First-principles data

Pb5Ge3O8 in I4mm; TM (remark: doubtful: it includes the strain energy of another functional's geometry); formation energy -1.17 eV per atom
Sn2Hf3Se7Te3 in P3m1, trigonal; r²SCAN+D3(BJ); formation energy -0.95 eV per atom
Pd8Se7S in P1, triclinic; PBEsol; volume 19.1 Å³ per atom
cubic potassium hexafluoroaluminate, optimized from an Immm cell; HSE06; volume 16.0 Å³ per atom
AlCuCo2 in P4/mmm, tetragonal, fixed Ru2CuAl cell; PBEsol; net magnetic moment 0.37 μB per atom
AuBaSeF in P4/nmm, tetragonal; PBEsol; calculated smallest direct gap 0.431 eV
delafossite CuScO2 in R-3m, rhombohedral, +4.5% biaxial strain parallel to (0001), zero out-of-plane strain; PBEsol+U; energy relative to the unstrained cell 40.74 meV/atom; mean in-plane stress, positive in tension 10.85 GPa
NaInHfF6 in P312; HSE06 (remark: doubtful: it includes the strain energy of another functional's geometry); formation energy -3.27 eV per atom
α-calcium fluoride, under biaxial strain of -3% in the (110) plane; HSE06 (remark: doubtful); energy relative to the unstrained cell 12.04 meV/atom
RhIr3LaCa in R-3m, rhombohedral; PET-MAD-S 1.6 (machine-learned potential) (remark: without LO-TO splitting); highest zone-center phonon frequency 223 cm⁻¹
Hf2TiSe6 in C2/m; rev-vdW-DF2; density of states within about 0.2 eV of the Fermi level 0.158 states/eV per atom
SnSi2O6 in C222, orthorhombic, C222 site ordering, fraction of unlike pairs = 67%; r2SCAN; lattice constant a 5.188 Å; lattice constant b 9.555 Å; lattice constant c 5.870 Å; density 3.091 g/cm³; mean distance to the nearest neighbour 1.646 Å
Ba2HfBiO6 in R-3; PBEsol; density 8.203 g/cm³; mean distance to the nearest neighbour 2.210 Å; lattice constant a 6.028 Å; lattice constant c 14.63 Å; mean distance from the Ba site to its 6 nearest neighbours 2.857 Å
manganese(II) selenide in P-3m1, trigonal, under biaxial strain of +2% in the (0001) plane; PBEsol+DMFT; largest lasting moment of a d shell in the paramagnet 4.775 μB; largest instantaneous moment of a d shell 4.798 μB
PoPBr in P3m1, trigonal; rev-vdW-DF2; bulk modulus 48 GPa
GaCr3C2 in P63/mmc, hexagonal, +1% [11-20] uniaxial strain; PBEsol+DMFT; largest lasting moment of a d shell in the paramagnet 0.549 μB; largest instantaneous moment of a d shell 1.984 μB; mass enhancement of the quasiparticles 1.484